Q: What does r2SCAN-L give for americium(IV) oxide (space group I41/amd)?
A: The maximum site-projected spin moment is 5.294 μ_B and the E − E_fluorite is 209.7 meV atom⁻¹.

Q: What does PBEsol give for Na2CoF2Cl2 (space group C2/m) (90° spiral spin structure)?
A: The maximum site-projected spin moment is 2.547 μ_B.

Task: estimate the PBE+U result for Li2ZnNiF7 (space group Ima2).
Answer: maximum site-projected spin moment 2.310 μ_B

Q: What does r2SCAN0 give for ScNiO3 (space group Pnma) (ferromagnetic)?
A: The maximum site-projected spin moment is 1.190 μ_B.

Task: estimate the HISS result for MgVO3 (space group R-3) (antiferromagnetic order between adjacent (10-10) planes).
Answer: maximum site-projected spin moment 0.811 μ_B and energy relative to the ferromagnetically initialized configuration -130.8 meV per V atom

Q: What does r2SCAN give for Ba6Ni5O15 (space group R32) (at a pressure of 6 GPa)?
A: The maximum site-projected spin moment is 1.609 μ_B.

Q: What does HSE06 give for MnCuS2 (space group R-3m) (lattice fixed to that of MnPdS2)?
A: The maximum site-projected spin moment is 2.105 μ_B.

Task: estimate the r2SCAN0 result for C6H18Cr2N12 (space group R-3).
Answer: maximum site-projected spin moment 2.741 μ_B

Q: What does HSEsol give for UAuSb2 (space group P4/nmm) (+1% equibiaxial strain in (001)) (remark: doubtful: the result may have an error that comes from the set-up or the analysis)?
A: The maximum site-projected spin moment is 2.255 μ_B.

Task: estimate the OFR2 result for UV2O6 (space group C2/m).
Answer: maximum site-projected spin moment 1.357 μ_B

Task: estimate the HSE06 result for Cr2BiTe6 (space group P-31m) (spins alternating (11-20) planes).
Answer: maximum site-projected spin moment 3.226 μ_B

Q: What does HSE06 give for MoGaF6 (space group Fm-3m)?
A: The maximum site-projected spin moment is 2.629 μ_B.

Q: What does vdW-DF2 give for Cr2ZrS4 (space group C2/m) (antiferromagnetic order between adjacent (001) planes)?
A: The maximum site-projected spin moment is 2.887 μ_B.

Q: What does LDA give for MnRhCl6 (space group C2) (↑↑↓)?
A: The maximum site-projected spin moment is 3.645 μ_B and the ΔE vs. the calculation with initially parallel spins is 2.801 meV per Mn atom.

Q: What does vdW-DF2 give for SrCrO2 (space group P4/mmm) (under biaxial strain of +2% in the (100) plane, other dimensions fixed)?
A: The maximum site-projected spin moment is 3.172 μ_B.

Task: estimate the PBEsol result for CaNiO2 (space group Pmmn) (at 2 GPa).
Answer: maximum site-projected spin moment 1.481 μ_B

Task: estimate the rev-vdW-DF2 result for HfVBr6 (space group P-31m) (120° spiral spin structure).
Answer: maximum site-projected spin moment 2.418 μ_B and total energy difference ΔE relative to the FM-initialised state -49.45 meV per V atom

Q: What does N12-SX give for Cs2FeBrF6 (space group I4/mmm) (antiferromagnetic order between adjacent (101) planes)?
A: The maximum site-projected spin moment is 4.235 μ_B.

Task: estimate the LDA+U result for H4NiO2Br2 (space group C2/m).
Answer: maximum site-projected spin moment 1.679 μ_B

Task: estimate the PBEsol result for Mn2CuGe (space group P4/mmm) (parallel spin configuration).
Answer: maximum site-projected spin moment 2.502 μ_B, density of states N(E) averaged over approximately E_F ± 0.4 eV 0.651 states/eV per atom and spin polarisation of the electronic states near the Fermi level -9.24 %

Task: estimate the PBEsol+D3(BJ) result for PrTeCl (space group P4/nmm).
Answer: maximum site-projected spin moment 2.324 μ_B

Q: What does PBEsol give for RbCrSe2O8 (space group P-3) (lattice fixed to that of RbCrS2O8)?
A: The maximum site-projected spin moment is 2.707 μ_B.

Task: estimate the HSE06 result for vanadium(II) selenide (space group P63/mmc) (-2% equibiaxial strain in (0001)) (remark: not the ground state).
Answer: maximum site-projected spin moment 2.723 μ_B, ΔE vs. the undeformed cell 7.580 meV atom⁻¹ and average in-plane stress (tensile positive) -3.176 GPa

Task: estimate the HSE06 result for LaMnSbO6 (space group P312) (-1% equibiaxial strain in (0001)).
Answer: maximum site-projected spin moment 2.750 μ_B